{"formula": "Ni6CoMo2", "sg": "C2/m", "xc": "r2SCAN", "calculated VBM–CBM gap [eV]": 0.00}
{"formula": "AgScLa2O", "sg": "P4/mmm", "xc": "r2SCAN", "net magnetic moment μ [μB/atom]": 0.15}
{"formula": "Sr2Pt3Al5", "sg": "Ibam", "xc": "r2SCAN", "interband imaginary permittivity ε″ at 0.5 eV": 80, "interband imaginary permittivity ε″ at 0.75 eV": 53, "interband imaginary permittivity ε″ at 1 eV": 35, "interband imaginary permittivity ε″ at 1.25 eV": 31, "interband imaginary permittivity ε″ at 1.5 eV": 23, "interband imaginary permittivity ε″ at 2 eV": 14}
{"formula": "CuNi2V", "sg": "P4/mmm", "xc": "r2SCAN", "distance between the nearest nickel and copper atoms [Å]": 2.50, "distance between the nearest vanadium and nickel atoms [Å]": 2.51}
{"formula": "LaRuBN", "sg": "P4/nmm", "xc": "r2SCAN", "5d orbital population per La atom (occupied states)": 1.6, "centre of gravity of the occupied La 5d states with respect to the Fermi energy [eV]": -3.29, "4f orbital population per La atom (occupied states)": 0.2, "centre of gravity of the occupied La 4f states with respect to the Fermi energy [eV]": -2.46, "4d orbital population per Ru atom (occupied states)": 7.2, "centre of gravity of the occupied Ru 4d states with respect to the Fermi energy [eV]": -2.52}
{"formula": "Bi2Sc4PSe", "sg": "P2/m", "xc": "r2SCAN", "DOS(EF) [per eV per atom]": 0.39}
{"formula": "La3SrO4Se3", "sg": "Amm2", "xc": "r2SCAN", "atomic volume [A^3/atom]": 21.6}
{"formula": "LuPSe4", "sg": "P-1", "xc": "r2SCAN+rVV10", "hole DOS effective mass [m_e]": 2.4, "valence-band effective DOS at room temperature [per cm³]": 9.2e+19, "splitting of the top two valence bands [eV]": 0.07}
{"formula": "MoSrF7", "sg": "P21", "xc": "r2SCAN+U", "magnitude of CQ(Mo) [MHz]": 9.87, "highest ν_NQR(Mo) [MHz]": 2.78}
{"formula": "Ru2Y5Te2", "sg": "Cmcm", "xc": "r2SCAN+rVV10", "Y 4d projected DOS at the Fermi level (states/eV per Y atom)": 0.35, "Ru 4d projected DOS at the Fermi level (states/eV per Ru atom)": 0.25, "Te 5s projected DOS at the Fermi level (states/eV per Te atom)": 0.006, "Te 5p projected DOS at the Fermi level (states/eV per Te atom)": 0.085}
{"formula": "U2CaCs2O7", "sg": "I4/mmm", "xc": "r2SCAN+U shifted to the HSE06 gap", "no(589 nm)": 1.94, "refractive index along the c axis at 589 nm": 2.02}
{"formula": "In2SnBi", "sg": "P4/mmm", "xc": "r2SCAN+rVV10", "principal component of the electric field gradient at the bismuth site [×10²¹ V/m²]": -20.0, "quadrupole asymmetry parameter for bismuth": 0.00, "magnitude of CQ(Bi) [MHz]": 204, "highest ν_NQR(Bi) [MHz]": 34.0}
{"formula": "Ca5Au2", "sg": "C2/c", "xc": "r2SCAN", "elastic stiffness constant C44 [GPa]": 19.3, "elastic stiffness constant C55 [GPa]": 18.3, "elastic stiffness constant C66 [GPa]": 5.9, "elastic stiffness constant C15 [GPa]": -0.9, "elastic stiffness constant C25 [GPa]": -0.9, "elastic stiffness constant C35 [GPa]": -0.7}
{"formula": "PaLiRbSe3", "sg": "Cmcm", "xc": "r2SCAN+rVV10", "atomic volume [A^3/atom]": 28.6}
{"formula": "Ru2YCaSi4", "sg": "Pm", "xc": "r2SCAN", "unscreened free-electron (Drude) plasma energy [eV]": 3.35, "smallest principal value of unscreened ħω_p [eV]": 2.05, "lowest bulk plasmon energy [eV]": 17.39, "solar-weighted absorptance of an optically thick sample [%]": 52, "daylight transmittance of a 10 nm film [%]": 34, "hyperbolic bandwidth [eV]": 0.00}
{"formula": "CuLaCaTeS2", "sg": "Cmcm", "xc": "r2SCAN+rVV10", "principal component of the electric field gradient at the calcium site [×10²¹ V/m²]": -1.84, "quadrupole asymmetry parameter for calcium": 0.17, "magnitude of CQ(Ca) [MHz]": 1.82, "highest ν_NQR(Ca) [MHz]": 0.388, "principal component of the electric field gradient at the lanthanum site [×10²¹ V/m²]": 7.53, "quadrupole asymmetry parameter for lanthanum": 0.20}